{"compound": "a-InGaZnO4 cooled at a rate of 3 × 10¹² K/s", "system": "O atom (of those within 4 Å) whose 1s level changes most at an O vacancy (charge +2)", "method": "LAK ΔSCF on r²SCAN geometries", "remark": "not checked against measurements; a learned potential made the glass; some sites aren't minima in HSE06; some sites include a lasting rearrangement of the glass", "1σ scatter in ΔE_B(O 1s) over 38 sites [eV]": 0.39}